the gas-phase reaction Mo(iPr-amd)3 + NH3 → Mo(NH2)(iPr-amd)2 + HiPr-amd (iPr-amd: N,N'-diisopropylacetamidinato) was studied in r2SCAN-D4//PBE0-D3(BJ) (remark: not checked against measurements; the saddle lies below the separated products; the barrier from the reactants' complex may be much higher), where its enthalpy of activation at 298 K (one step, relative to separated reactants) equals 5.9 kJ/mol.

Within PW6B95-D3(BJ)//ωB97X-D3(BJ), the gas-phase ligand exchange Nb(CH3)3Cl2 + AlH3 → NbH(CH3)2Cl2 + AlH2(CH3) (remark: not checked against measurements; the saddle lies below the separated products) is found to have a singlet TS enthalpy relative to isolated reactants (T = 298 K) of -65.3 kJ/mol.

Within ωB97M-V//ωB97X-D3(BJ), the gas-phase reaction Ru(EtCp)(dmpd) + Si(OH)4 → Ru(OSi(OH)3)(EtCp) + Hdmpd (second reactant: a molecular model of a silanol, in a model with no Si-H; surface modeled: silica; Hdmpd: 2,4-dimethyl-1,3-pentadiene, dmpd: 2,4-dimethylpentadienyl) (remark: not checked against measurements; the saddle lies below the separated products; part of the path wasn't followed, so the barrier may be higher) is found to have a singlet TS enthalpy relative to isolated reactants (T = 298 K) of 68.1 kJ/mol.

the gas-phase reaction Ir(EtCp)(cod) → IrH(cod) + cyclo[C(CHCH3)CHCHCHCH] (cod: 1,5-cyclooctadiene) was studied in RPBE//PBE0-D3(BJ) (remark: the same calculation in ωB97M-V missed its lab check on main-group barriers), where its enthalpy of activation at 298 K for a single step equals 282.5 kJ/mol.